## calcium copper arsenide (CaCu8As4) (space group I4/m)
r²SCAN results
copper 3d occupation number per atom: 9.7
occupied Cu 3d band center relative to the Fermi level: -3.14 eV
arsenic 4s occupation number per atom: 1.8
occupied As 4s band center relative to the Fermi level: -11.42 eV
arsenic 4p occupation number per atom: 4.3
occupied As 4p band center relative to the Fermi level: -3.73 eV

## rubidium potassium manganese bromide (Rb2KMn3Br9) (space group R-3m)
r2SCAN+U+rVV10 results
bromine 4p occupation number per atom: 5.7
VBM-referenced center of mass of the occupied Br 4p partial DOS: -1.91 eV

## Sr6Au5As (space group Immm)
r²SCAN results
gold 5d occupation number per atom: 9.9
occupied Au 5d band center relative to the Fermi level: -4.58 eV
arsenic 4s occupation number per atom: 1.8
occupied As 4s band center relative to the Fermi level: -10.27 eV
arsenic 4p occupation number per atom: 4.8
occupied As 4p band center relative to the Fermi level: -2.02 eV

## strontium palladium gallium germanide (Sr2PdGa4Ge3) (space group P-4m2)
r²SCAN results
palladium 4d occupation number per atom: 9.4
occupied Pd 4d band center relative to the Fermi level: -3.11 eV
gallium 4s occupation number per atom: 1.2
occupied Ga 4s band center relative to the Fermi level: -6.54 eV
gallium 4p occupation number per atom: 2.2
occupied Ga 4p band center relative to the Fermi level: -3.89 eV

## molybdenum phosphide (Mo8P5) (space group Pm)
r²SCAN results
molybdenum 4d occupation number per atom: 5.4
occupied Mo 4d band center relative to the Fermi level: -3.03 eV
phosphorus 3p occupation number per atom: 3.3
occupied P 3p band center relative to the Fermi level: -5.27 eV

## LaMg14Al intermetallic (space group P-6m2)
r²SCAN results
lanthanum 5d occupation number per atom: 3.9
occupied La 5d band center relative to the Fermi level: -1.11 eV
lanthanum 4f occupation number per atom: 0.1
occupied La 4f band center relative to the Fermi level: -1.00 eV
aluminum 3p occupation number per atom: 3.5
occupied Al 3p band center relative to the Fermi level: -2.50 eV

## Sc2Cu2Sr3O5S2 (space group I4/mmm)
r²SCAN results
sulfur 3p occupation number per atom: 5.1
VBM-referenced center of mass of the occupied S 3p partial DOS: -3.73 eV

## LiAlVF6 (space group P-31c)
r2SCAN+U results
aluminum 3p occupation number per atom: 0.5
VBM-referenced center of mass of the occupied Al 3p partial DOS: -7.75 eV
vanadium 3d occupation number per atom: 3.4
VBM-referenced center of mass of the occupied V 3d partial DOS: -0.68 eV
fluorine 2p occupation number per atom: 5.7
VBM-referenced center of mass of the occupied F 2p partial DOS: -6.43 eV

## Y2Ni2Sn intermetallic (space group P4/mbm)
r²SCAN results
tin 5p occupation number per atom: 3.0
occupied Sn 5p band center relative to the Fermi level: -2.75 eV

## Ca2LaPt intermetallic (space group Pnma)
r²SCAN results
lanthanum 5d occupation number per atom: 2.5
occupied La 5d band center relative to the Fermi level: -1.56 eV
lanthanum 4f occupation number per atom: 0.1
occupied La 4f band center relative to the Fermi level: -2.39 eV
platinum 5d occupation number per atom: 9.2
occupied Pt 5d band center relative to the Fermi level: -3.43 eV

## La3Ni4Zn7 intermetallic (space group C2/m)
r²SCAN results
zinc 3d occupation number per atom: 10
occupied Zn 3d band center relative to the Fermi level: -7.38 eV

## Rb2PbAs2O7 (space group C2/c)
r²SCAN results
rubidium 4p occupation number per atom: 6.0
VBM-referenced center of mass of the occupied Rb 4p partial DOS: -9.25 eV
lead 6s occupation number per atom: 1.9
VBM-referenced center of mass of the occupied Pb 6s partial DOS: -4.91 eV
lead 6p occupation number per atom: 0.8
VBM-referenced center of mass of the occupied Pb 6p partial DOS: -3.63 eV

## NH4K5Zn4Sn5S17 (space group I-4m2)
r2SCAN+rVV10 results
potassium 3p occupation number per atom: 6.0
VBM-referenced center of mass of the occupied K 3p partial DOS: -12.50 eV
zinc 3d occupation number per atom: 10
VBM-referenced center of mass of the occupied Zn 3d partial DOS: -5.77 eV
tin 5s occupation number per atom: 1.2
VBM-referenced center of mass of the occupied Sn 5s partial DOS: -8.14 eV

## strontium palladium platinum boride (SrPdPt3B) (space group P6/mmm)
r²SCAN results
palladium 4d occupation number per atom: 9.5
occupied Pd 4d band center relative to the Fermi level: -2.15 eV
platinum 5d occupation number per atom: 9.0
occupied Pt 5d band center relative to the Fermi level: -3.47 eV
boron 2p occupation number per atom: 2.5
occupied B 2p band center relative to the Fermi level: -5.20 eV

## cesium scandium chloride (Cs3Sc2Cl9) (space group R-3c)
r2SCAN+rVV10 results
cesium 5p occupation number per atom: 6.0
VBM-referenced center of mass of the occupied Cs 5p partial DOS: -5.73 eV
scandium 3d occupation number per atom: 1.5
chlorine 3p occupation number per atom: 5.6
VBM-referenced center of mass of the occupied Cl 3p partial DOS: -1.19 eV

## half-Heusler SnPtMn (space group F-43m)
r²SCAN results
tin 5p occupation number per atom: 3.0
occupied Sn 5p band center relative to the Fermi level: -3.22 eV

## Ho5Ga3 intermetallic (space group P4/ncc)
r²SCAN results
holmium 5d occupation number per atom: 2.0
occupied Ho 5d band center relative to the Fermi level: -1.64 eV
gallium 4s occupation number per atom: 1.1
occupied Ga 4s band center relative to the Fermi level: -6.32 eV
gallium 4p occupation number per atom: 2.5
occupied Ga 4p band center relative to the Fermi level: -1.73 eV

## C13H16N6O (space group P-1)
r2SCAN+rVV10 results
nitrogen 2p occupation number per atom: 3.7
VBM-referenced center of mass of the occupied N 2p partial DOS: -5.06 eV

## double perovskite RuTbSr2O6
r²SCAN results
terbium 5d occupation number per atom: 1.4
VBM-referenced center of mass of the occupied Tb 5d partial DOS: -3.04 eV
ruthenium 4d occupation number per atom: 5.5
VBM-referenced center of mass of the occupied Ru 4d partial DOS: -4.15 eV
oxygen 2p occupation number per atom: 5.0
VBM-referenced center of mass of the occupied O 2p partial DOS: -2.48 eV

## barium europium platinum oxide (Ba4EuPt3O12) (space group C2/m)
r²SCAN results
barium 5p occupation number per atom: 5.9
occupied Ba 5p band center relative to the Fermi level: -11.68 eV
europium 5d occupation number per atom: 1.4
occupied Eu 5d band center relative to the Fermi level: -3.35 eV
europium 4f occupation number per atom: 6.2
occupied Eu 4f band center relative to the Fermi level: -1.18 eV

## C-type chromium metaphosphate
r2SCAN+U results
chromium 3d occupation number per atom: 4.0
VBM-referenced center of mass of the occupied Cr 3d partial DOS: -2.17 eV
phosphorus 3p occupation number per atom: 1.1
VBM-referenced center of mass of the occupied P 3p partial DOS: -6.48 eV
oxygen 2p occupation number per atom: 4.9
VBM-referenced center of mass of the occupied O 2p partial DOS: -3.83 eV

## gold indium germanide (Au5In2Ge2) (space group C2/m)
r²SCAN results
germanium 4s occupation number per atom: 1.7
occupied Ge 4s band center relative to the Fermi level: -8.51 eV
germanium 4p occupation number per atom: 2.7
occupied Ge 4p band center relative to the Fermi level: -3.73 eV

## strontium metaphosphate (space group P21/c)
r²SCAN results
phosphorus 3p occupation number per atom: 1.1
VBM-referenced center of mass of the occupied P 3p partial DOS: -5.40 eV
oxygen 2p occupation number per atom: 5.1
VBM-referenced center of mass of the occupied O 2p partial DOS: -2.51 eV

## barium scandium antimonide (BaSc2Sb2) (space group I4/mmm)
r2SCAN+rVV10 results
antimony 5p occupation number per atom: 4.3
occupied Sb 5p band center relative to the Fermi level: -2.74 eV